| compound | space group | case | method | remark | result |
|---|---|---|---|---|---|
| ordered WVSe0.5Te3.5 | Pm | - | rev-vdW-DF2 | - | DOS near EF (about ±0.4 eV) 0.466 states/eV per atom |
| Cu2CdSnO4 | P312 | +2% isotropic strain within the (10-10) plane | DFT (PBEsol) | - | DOS near EF (about ±0.4 eV) 0.183 states/eV per atom; half-trace of the in-plane stress tensor (compression negative) 4.593 GPa |
| Mn2AsCl | P4mm | - | TPSS | doubtful | DOS near EF (about ±0.4 eV) 0.263 states/eV per atom |
| alpha-Ti3AlC2 | - | - | DFT (PBE) | - | DOS near EF (about ±0.4 eV) 0.323 states/eV per atom |
| WRu3O8 | P2/m | +4.5% isotropic strain within the (001) plane | optB86b-vdW | doubtful: the average over energy may be far from the value at the Fermi level itself, and can even change the other way | DOS near EF (about ±0.4 eV) 0.680 states/eV per atom |
| In8NAs4Sb3 | P3m1 | - | DFT (PBE) | - | DOS near EF (about ±0.4 eV) 0.104 states/eV per atom |
| Se2MoO9 | P-3m1 | - | DFT (PBE) | doubtful | DOS near EF (about ±0.4 eV) 0.430 states/eV per atom |
| WZr3Te8 | P-6m2 | - | optB86b-vdW | - | DOS near EF (about ±0.4 eV) 0.435 states/eV per atom |
| NbRu3O8 | R-3 | - | DFT (PBEsol) | - | DOS near EF (about ±0.4 eV) 0.679 states/eV per atom |
| GeS2 | Pa-3 | - | r2SCAN meta-GGA | - | DOS near EF (about ±0.4 eV) 0.339 states/eV per atom |
| VTi3Si8 | Amm2 | - | r2SCAN meta-GGA | - | DOS near EF (about ±0.4 eV) 0.344 states/eV per atom |
| TaNbCN | Pmn2_1 | - | DFT (PBE) | - | DOS near EF (about ±0.4 eV) 0.503 states/eV per atom; E_rel (reference: Cm ordering, 75% unlike pairs) -0.449 meV atom⁻¹ |
| TiMoSi4 | P2/c | - | BLYP | - | DOS near EF (about ±0.4 eV) 0.416 states/eV per atom |
| PbSiGe2 | P3m1 | - | DFT (PBEsol) | - | DOS near EF (about ±0.4 eV) 0.180 states/eV per atom |
| ordered W0.5Mo0.5O2 | Pnc2 | lattice fixed to that of WTiO4 | DFT (PBEsol) | - | DOS near EF (about ±0.4 eV) 0.396 states/eV per atom |
| ordered W0.5Mo0.5Al5 | P312 | - | DFT (PBEsol) | - | DOS near EF (about ±0.4 eV) 0.182 states/eV per atom |
| Zr10AlPb6Sn | P-31m | +0.75% [11-20] uniaxial strain | r2SCAN meta-GGA | - | DOS near EF (about ±0.4 eV) 0.573 states/eV per atom; total energy per atom referenced to zero strain 0.650 meV atom⁻¹; σ (uniaxial, tension positive) 1.223 GPa |
| Hf3Nb5N8 | Pmm2 | - | WC | - | DOS near EF (about ±0.4 eV) 0.304 states/eV per atom |
| B1 YSb | - | - | r2SCAN meta-GGA | - | DOS near EF (about ±0.4 eV) 0.114 states/eV per atom |
| ordered Ba0.5Sr0.5Pt5 | P6/mmm | (0001) in-plane biaxial strain of +2%, no out-of-plane cell relaxation | DFT (PBE) | - | DOS near EF (about ±0.4 eV) 0.794 states/eV per atom; total energy per atom referenced to zero strain 14.06 meV atom⁻¹; half-trace of the in-plane stress tensor (compression negative) 5.542 GPa |
| Au2AgSn3 | R-3c | - | DFT (PBEsol) | - | DOS near EF (about ±0.4 eV) 0.363 states/eV per atom |
| CsTlNb2O7 | P4/mmm | lattice fixed to that of CsBiNb2O7 | DFT (PBEsol) | doubtful | DOS near EF (about ±0.4 eV) 0.298 states/eV per atom |
| AgAl5 | Pmmn | at a pressure of 1.5 GPa | PBEsol+D3(BJ) | - | DOS near EF (about ±0.4 eV) 0.396 states/eV per atom |
| Sr3Hf2NbO9 | P4/mmm | - | WC | doubtful | DOS near EF (about ±0.4 eV) 0.154 states/eV per atom |
| In4B4As3Sb5 | Pmm2 | - | r2SCAN meta-GGA | - | DOS near EF (about ±0.4 eV) 0.146 states/eV per atom |
| TiNbO4 | P2_1 | - | r2SCAN meta-GGA | - | DOS near EF (about ±0.4 eV) 0.456 states/eV per atom |
| Pd2NiB3 | Cmcm | +3% [010] uniaxial strain | r2SCAN meta-GGA | - | DOS near EF (about ±0.4 eV) 0.284 states/eV per atom |
| VTaO2Se2 | Cmmm | - | DFT-LDA | - | DOS near EF (about ±0.4 eV) 0.579 states/eV per atom; largest atomic spin magnetic moment 0.954 μB |
| Ag5Cu2Al5 | P3m1 | - | rev-vdW-DF2 | doubtful | DOS near EF (about ±0.4 eV) 0.348 states/eV per atom |
| La2Ru3Pt3B4 | P6/mmm | -3% isotropic strain within the (10-10) plane | DFT (PBEsol) | - | DOS near EF (about ±0.4 eV) 0.414 states/eV per atom; total energy per atom referenced to zero strain 27.83 meV atom⁻¹; half-trace of the in-plane stress tensor (compression negative) -11.62 GPa |
| Sc2Nb2AuAg | P1 | P1-type ordering | optB86b-vdW | - | DOS near EF (about ±0.4 eV) 0.802 states/eV per atom |
| TiMo2WTe8 | Pmm2 | (010) in-plane biaxial strain of +3%, no out-of-plane cell relaxation | rev-vdW-DF2 | - | DOS near EF (about ±0.4 eV) 0.406 states/eV per atom; total energy per atom referenced to zero strain 18.96 meV atom⁻¹; half-trace of the in-plane stress tensor (compression negative) 3.844 GPa |